| formula | symmetry | system | theory | remark | result |
|---|---|---|---|---|---|
| TaW3B4 | Cm | - | RPBE | - | N adsorption energy (RPBE) -0.94 eV |
| (105)-oriented Nb2Re surface | I4/mmm, #139 | - | r2SCAN | - | vacuum work function 4.10 eV |
| LiY7Ir16O48 | P-31m, #162 | - | a learned potential, on a structure that the potential relaxed and DFT didn't | - | equilibrium volume V0 from ML force field relaxation only (no DFT relaxation) 12.21 Å^3/atom; MLIP formation energy (MLIP-relaxed structure, no DFT relaxation) -1.522 eV/atom; ML-potential decomposition energy (negative if stable, structure relaxed by the potential and not by DFT) 116 meV/atom |
| SiB12C2 | Cm | - | r2SCAN | - | V/N 8.0 Å^3/atom |
| Rh2ZnGa | Fm-3m, #225 | neutral Ga-site vacancy (V(Ga)) | r2SCAN | - | net magnetic moment of the vacancy supercell relative to the pristine supercell 0.00 Bohr magnetons |
| Hf2N | R-3m | - | r2SCAN | - | ΔHf -1.26 eV/atom |
| Nb3AlSi2Sb3 | Pmmn, #59 | - | r2SCAN | - | net magnetization 0.00 μB/atom |
| (023)-oriented GaGe2Si15Te2 surface | Cmc21, #36 | - | r2SCAN+D4 | may be polar | surface energy per unit area 1.37 J/m² |